Calculated properties

* SiC2 [P-3m1], -0.5% biaxial strain in the (0001) plane: GGA-PBEsol out-of-plane strain ε⊥ for the (0001) orientation 0.146 %
* β-Nb2N [P-31m, trigonal], -2.4% biaxial strain in the (0001) plane: DFT-LDA out-of-plane strain ε⊥ for the (0001) orientation 2.186 %
* hexagonal MoTaTe4 [P-6m2, hexagonal], -1.2% biaxial strain in the (0001) plane: rev-vdW-DF2 out-of-plane strain ε⊥ for the (0001) orientation 0.821 %
* 14H-SiC [P3m1], -3.6% biaxial strain in the (0001) plane: GGA-PBEsol out-of-plane strain ε⊥ for the (0001) orientation 0.870 %
* trigonal Pt4SSe4Te3 [P3m1, trigonal], -1.5% biaxial strain in the (0001) plane: PBE+D3(BJ) out-of-plane strain ε⊥ for the (0001) orientation 1.975 %
* Ga2InAl2N5 [R3m], -2% biaxial strain in the (0001) plane: DFT-LDA out-of-plane strain ε⊥ for the (0001) orientation 0.708 %
* trigonal Zn2Cd2S3Se [P3m1, trigonal], +1.5% biaxial strain in the (0001) plane: GGA-PBEsol out-of-plane strain ε⊥ for the (0001) orientation -1.091 %
* hexagonal MoSSe [P63mc, hexagonal], +0.75% biaxial strain in the (0001) plane: PBE+D3(BJ) out-of-plane strain ε⊥ for the (0001) orientation -0.275 %
* rhombohedral GeSb2S2Te2 [R3m, rhombohedral], +1% biaxial strain in the (0001) plane: rev-vdW-DF2 out-of-plane strain ε⊥ for the (0001) orientation -1.082 %
* hexagonal VNb2N3 [P-6m2, hexagonal], +3.6% biaxial strain in the (0001) plane: r²SCAN out-of-plane strain ε⊥ for the (0001) orientation -1.056 %
* rhombohedral Mo6BaS8 [R-3, rhombohedral], -0.5% biaxial strain in the (0001) plane: r²SCAN out-of-plane strain ε⊥ for the (0001) orientation 0.193 %
* SiO2 [P6222], -2% biaxial strain in the (0001) plane: GGA-PBEsol out-of-plane strain ε⊥ for the (0001) orientation 2.350 %
* trigonal Nb3Ta2TiN6 [P3m1, trigonal], -0.8% biaxial strain in the (0001) plane: r²SCAN out-of-plane strain ε⊥ for the (0001) orientation 0.265 %
* rhombohedral Cu6Pt [R-3m, rhombohedral], -2% biaxial strain in the (0001) plane: r²SCAN out-of-plane strain ε⊥ for the (0001) orientation 1.630 %
* Zr2Ti4NbN7 [R-3m], +1.5% biaxial strain in the (0001) plane: GGA-PBE out-of-plane strain ε⊥ for the (0001) orientation -1.206 %
* hexagonal MoW3S8 [P-6m2, hexagonal], -1.5% biaxial strain in the (0001) plane: PBE+D3(BJ) out-of-plane strain ε⊥ for the (0001) orientation 0.505 %